Computed values

PBE+D3(BJ) gives a neutral Mo vacancy in WMo2VSe8 [P-6m2] (36-atom cell) a mean outward NN displacement Δr around the defect of -0.032 Å and a maximum atomic displacement in the host lattice of 0.053 Å. PBE+D3 predicts that the (11-20) surface of Al2AsSb [P3m1] (4.2 Å film) (remark: doubtful: it includes the strain energy of another functional's geometry) has a surface energy per unit area of 0.60 J m-2. HSE gives Cl(O) in rock-salt BaO [Fm-3m, #225] (substitution level 1/16) a calculated max. energy gap near EF of 3.205 eV and a calculated occupied-unoccupied gap of 0.000 eV. Experiment gives undoped BaO (NaCl structure, Fm-3m) a band gap of 3.98 eV (2 K, direct, at X). GGA-PBE gives Pb3GeSSeTe2 [Pmm2, #25] a mean interatomic distance between germanium and its 6 nearest neighbouring atoms of 3.051 Å. PBE+D3(BJ) predicts that a neutral Ta-on-Sn antisite in TaSnS4 [P2/m] (24-atom cell) has a mean outward NN displacement Δr around the defect of -0.144 Å and a maximum atomic displacement in the host lattice of 0.176 Å. SevenNet-l3i5+D3(BJ) (machine-learned potential) predicts that C substituting for N in Si2N2O [Cmc21] (1 in 12) has a substitutional energy of 3.57 eV. LDA gives a (001)-cut slab of Ba2SnO4 (~13 Å thick, outermost Ba replaced by Sr) an E_vac − E_VBM of 4.89 eV. HSE06@PBE gives H(O) (site 1 of 4) in LaYNb2O8 [C2, #5] (6.25% H doping) a calculated max. energy gap near EF of 3.998 eV. LDA predicts that the (11-20) surface of PbSnSSe [R3m] (10.7 Å film) (remark: doubtful: it includes the strain energy of another functional's geometry) has a surface energy per unit area of 0.56 J m-2. LAK predicts that Pt(Ir) in A15 Ti3Ir (substitution level 1/8) (remark: doubtful: it includes the strain energy of another functional's geometry) has a substitutional energy of -0.18 eV. WC gives the TaNbC2(11-20) surface [R-3m, #166] (7.9 Å thick film) (remark: doubtful: it includes the strain energy of another functional's geometry) a surface energy per unit area of 3.63 J m-2. PBE+D4 predicts that H(i)^× in alpha-LiAlO2 (28-atom cell, chemical potentials of the pure elements) (remark: doubtful: it includes the strain energy of another functional's geometry) has a formation energy of 3.69 eV. LDA gives Zn2PCl [P3m1, #156] a calculated energy gap of 0.00 eV. GGA-PBEsol gives the LaLuN2(110) surface [P4/mmm, #123] (5.0 Å thick film) (remark: doubtful: the gap is so narrow that the bands may be crossed or inverted) a calculated lowest direct band-gap energy E_dir of 0.067 eV. HSE06@PBE gives the Mg2CdZnO4(010) surface [Amm2, #38] (16.0 Å thick film) an E_vac − E_VBM of 7.04 eV. r²SCAN predicts that P(Si) (site 2 of 4) in TiSi4C5 [R3m, #160] (substitution level 1/16) has a substitutional energy of 1.07 eV.